First-principles data

With r2SCAN+rVV10 shifted to the HSE06 gap, we obtain for BeAl<sub>2</sub>Po<sub>4</sub> in I-4 a calculated onset above band gap of 0.06 eV, an onset of direct absorption at 10 per μm of 2.54 eV, a direct absorption at 589 nm of 3.5 per μm and an efficiency of an ideal solar cell 0.5 μm thick by direct absorption of 27.6 %.
With r2SCAN shifted to the HSE06 gap with spin–orbit coupling, we obtain for PbMgI<sub>4</sub> in C2/m a calculated onset above band gap of 0.21 eV, an onset of direct absorption at 10 per μm of 3.01 eV, a direct absorption at 589 nm of 0.00 per μm and an efficiency of an ideal solar cell 0.5 μm thick by direct absorption of 7.6 %.